PBEsol on r2SCAN geometries predicts that Ni dissolved in cobalt disilicide in Fm-3m (element-rich limits at μi = μi(pure element) or where a vacancy formation energy reaches zero, other compounds neglected) (remark: the same calculation in r2SCAN missed its lab check; this route is in doubt) has a Co-rich equilibrium activation enthalpy of diffusion via V_Co, with its most stable site as the zero of energy of 5.87 eV, a Q (V_Si mechanism, equilibrium, Co-rich, from the most stable site) of 4.42 eV, a Q (V_Co mechanism, equilibrium, Si-rich, from the most stable site) of 3.20 eV and a Si-rich equilibrium activation enthalpy of diffusion via V_Si, with its most stable site as the zero of energy of 6.96 eV.